Computed values

* B12Ba3Li2Se3 in P-4m2: r²SCAN shear modulus 55 GPa, Young's modulus 128 GPa
* Ba4Nb11O22Rb2 in I4/mmm: r²SCAN shear modulus 75 GPa, Young's modulus 190 GPa
* Al15C32HfLu17Zr7 in Cm: r²SCAN shear modulus 121 GPa, Young's modulus 291 GPa
* Bi2Pd5Y in I4/mmm: r²SCAN shear modulus 21 GPa, Young's modulus 55 GPa
* As9Cs5Cu15O40Rb10Sb in Cm: r²SCAN shear modulus 13 GPa
* AsO2ThY in C2/m: r2SCAN+rVV10 shear modulus 72 GPa, Young's modulus 183 GPa
* gallium(III) sulfide (Ga2S3) in P63cm: r2SCAN+rVV10 shear modulus 14 GPa, Young's modulus 35 GPa
* CrCsMnN4Sr in Pbcm: r²SCAN shear modulus 18 GPa, Young's modulus 49 GPa
* HgBe4Te5 in C222: r2SCAN+rVV10 shear modulus 32 GPa, Young's modulus 80 GPa
* Hf2(CN2)N2 in P-3m1: r²SCAN shear modulus 32 GPa, Young's modulus 89 GPa
* (VO)2(SeO3)3 in P21/c: r²SCAN shear modulus 27 GPa, Young's modulus 65 GPa
* Ge2S6Sc7 in Fm-3m: r²SCAN shear modulus 59 GPa, Young's modulus 144 GPa